{"formula": "hydroxylated α-cristobalite SiO2(101) (single silanols, 4.9 OH/nm²)", "case": "Cl atom (in Cl3MoO; bonded to Mo; one of 3 alike) of the adsorbed product of the step O-H* + MoOCl4 → O-MoOCl3* + HCl, adsorption density 0.61 nm⁻²", "xc": "r²SCAN ΔSCF on r²SCAN+rVV10 geometries", "remark": "not checked against measurements; the product may have lower forms; less sure, as electrons probably drifted into a level that the hole pulls down", "Cl 2p3/2 binding energy minus that of Cl bonded to Mo in gaseous MoOCl4 [eV]": -0.54, "final-state contribution to the Cl 2p3/2 core-level shift relative to Cl bonded to Mo in gas-phase MoOCl4 [eV]": -0.55}
{"formula": "bare non-crystalline Al2O3", "case": "Cl atom (in Cl3Hf; bonded to Hf, and to Al of the surface) of reacted HfCl4 (split into Cl3Hf (on Al and O) and Cl (on Al)), adsorption density 0.90 nm⁻²", "xc": "PBEsol ΔSCF on r²SCAN+rVV10 geometries", "remark": "not checked against measurements; one small patch, and a learned potential made the glass; other products may be lower", "Cl 2p3/2 binding energy minus that of Cl bonded to Hf in gaseous HfCl4 [eV]": -0.05}